Q: What does EAM (force field) give for the (100) face of MoTi₄ [I4/m, tetragonal] (10.7 Å thin film)?
A: The surface formation energy is 1.7 J m-2.